DFT results

* intermediate of the gas-phase reaction between WF6 and Si(NH2)(OSiH3)3 giving W(NH2)F5 and SiF(OSiH3)3, singlet, with both the old and the new bonds; second reactant: a molecular model of an amino group on oxide; surface modeled: silicon oxynitride: ωB97X-D3(BJ) interatomic distance R(W-F) for the bond cleaved during the reaction 2.17 Å, Mayer bond order for the tungsten–fluorine bond that undergoes cleavage in the reaction 0.39, interatomic distance R(Si-N) for the bond cleaved during the reaction 1.94 Å, Mayer bond order for the silicon–nitrogen bond that undergoes cleavage in the reaction 0.83, W–N distance (bond formed in the reaction) 2.12 Å, Mayer bond order of the W–N bond formed in the reaction 0.79
* insertion reaction WF6 + SiHCl → W(SiHClF)F5 in the gas phase: ωB97X-D3(BJ) W···F distance for the cleaved bond in the product 3.41 Å, Mayer bond order (MBO) of the cleaved W–F bond in the product 0.02, interatomic distance R(W-Si) of the newly created bond in the product 2.55 Å, W–Si Mayer bond order in the product (new bond) 0.88, interatomic distance R(Si-F) of the newly created bond in the product 1.59 Å, Si–F Mayer bond order in the product (new bond) 1.15